ZrMoTe4 in Pmmn, no. 59 / SCAN+rVV10 / calculated bandgap energy 0.00 eV